Task: estimate the PET-MAD-S 1.6 (machine-learned potential) result for TaVF (Cm) (remark: doubtful: it relaxed to a cell whose proportions differ from the given one's by over 8%).
Answer: lowest zone-center optical phonon frequency (negative if imaginary) 128.1 1/cm

Task: estimate the PBE result for the Ti2CuAl3(0 1 0) surface (Cm) (7.7 Å film).
Answer: work function φ 4.02 eV

Task: estimate the PBE result for the (001) surface of CoAs (Pnma) (11.7 Å film).
Answer: work function φ 4.83 eV

Q: What does PBE give for Nowotny–Juza LiCdAs?
A: The cell parameter a is 6.341 angstrom, the crystallographic density D_x is 5.060 g/cc, the mean nearest-neighbour distance is 2.746 angstrom and the minimum atomic pair distance r_min is 2.746 angstrom.

Q: What does r2SCAN+D3(BJ) give for a 2D form of Nb2S5 (Pmmn) (2 layers)?
A: The valence band maximum below the vacuum level is 6.89 eV.

Q: What does PBEsol give for Cu substituting for Co in PdCoSi4 (P4/mmm) (25% Cu)?
A: The electronic density of states near the Fermi level (within about 0.4 eV) is 0.294 states/eV per atom.

Q: What does PBEsol give for the (10-10) facet of WN (tungsten mononitride) (P63mc) (5.0 Å film)?
A: The mean nearest-neighbour distance is 1.914 angstrom, the film thickness measured between the outermost atomic centers is 3.460 angstrom and the minimum atomic pair distance r_min is 1.914 angstrom.

Q: What does MS2 give for zinc-blende tantalum(IV) carbide?
A: The electronic density of states near the Fermi level (within about 0.4 eV) is 0.355 states/eV per atom.

Task: estimate the rVV10 result for a 2D form of PdPtTe4O10 (P-1) (1 layer).
Answer: valence band maximum below the vacuum level 4.28 eV

Q: What does PBEsol give for the Nb_Zr defect (site 1 of 2) in ordered Hf0.25Zr0.75O2 (Pmm2) (1 in 6)?
A: The M_tot per cell is 0.999 Bohr magnetons.

Task: estimate the PET-OMAD-S (machine-learned potential) result for a 2D form of ordered HfPtSe0.5S1.5Te2.
Answer: enthalpy of mixing from the two-dimensional end members HfPtS2Te2 and HfPtSe2Te2 of the same structure type -12.06 meV/atom

Task: estimate the r2SCAN result for the N_O defect (site 5 of 5) in SiO2 (silicon(IV) oxide) (C2) (6.25% N).
Answer: cell parameter a 6.858 angstrom, unit cell dimension b 7.606 angstrom, c-axis lattice parameter 6.837 angstrom, average distance from the dopant site to its 2 nearest neighbors 1.680 angstrom and change in average atomic volume 1.360 %

Task: estimate the SevenNet-0 (machine-learned potential) result for the neutral V_Nb defect (6-fold site) in Ta2NbN3 (P3) (36-atom cell, from the pure elements).
Answer: defect formation energy 2.46 eV

Q: What does PBEsol give for the neutral V_O defect in scheelite-type hafnium germanate (24-atom cell)?
A: The max. displacement of host atoms is 0.349 angstrom.

Q: What does PBE give for ordered ZrScIn0.5Ga0.5 (P-6m2)?
A: The volume per atom is 21.6 Å3/atom.

Task: estimate the HSE06@PBE result for the ferroelectric sodium nitrite(0 1 0) surface (8.1 Å film).
Answer: E_vac − E_CBM 3.77 eV